When BiPdSbO6 (P-31c) is calculated with r2SCAN with spin–orbit coupling, the valence spin splitting is 0.00 meV, the valence spin splitting coefficient α is 0.00 eV Å, the conduction spin splitting is 0.00 meV and the conduction spin splitting coefficient α is 0.00 eV Å.